Compound; Method; Remark; Total energy minus that of bulk wurtzite (B4, P63mc) [meV per cation]
bulk rock salt (Fm-3m) ZnO; PBEsol on r2SCAN+rVV10 geometries; not checked against measurements; 226.5